First-principles data

formula; theory; remark; result
AlF2I on Al/Ir-terminated IrAl(110); rev-vdW-DF2; "a pose with a barely broken bond is lower; some starts fell apart, so it may be short-lived"; "shortest adsorbate-to-substrate Al–Ir bond distance 2.42 Å; shortest bond between an Al atom of the adsorbate and an Al atom of the surface 2.84 Å; shortest adsorbate-to-substrate F–Al bond distance 1.91 Å; shortest adsorbate-to-substrate I–Ir bond distance 2.80 Å; longest Al-F bond length in the adsorbate 1.81 Å; Al–I bond length in the adsorbate 2.77 Å"
AlHCl on Ir(111); rev-vdW-DF2; a bond is so stretched that an adsorbate may be little more than its pieces; "shortest adsorbate-to-substrate Al–Ir bond distance 2.47 Å; shortest adsorbate-to-substrate H–Ir bond distance 1.62 Å; Al–Cl bond length in the adsorbate 2.09 Å"